First-principles data

r2SCANh gives ordered YSc1.5Al0.5InN4 (No. 25) a computed energy band gap of 1.97 eV.

PBEsol+D3 predicts that the T2-MgAl2C2 (10-11) surface (No. 164) (5.2 Å film) has a computed energy band gap of 1.32 eV.

DFT (PBE) gives the lonsdaleite-type Sn (10-10) surface (4.0 Å film, hydrogen-capped) a computed energy band gap of 1.25 eV. In the lab, bulk Sn (α, Fd-3m) shows a band gap of 0.0 eV (0 K).

DFT (PBEsol) predicts that the NaMoSO (11-20) surface (No. 160) (7.6 Å film) (remark: doubtful: the cells may differ in a second way, such as a distortion that only some of them made, so their differences needn't come from the stated change) has a computed energy band gap of 0.00 eV.